Computed values

[SevenNet-0 (machine-learned potential)] (100)-oriented orthorhombic CoNi2Si6 surface (Immm), 7.6 Å thick: surface energy = 0.96 J/m²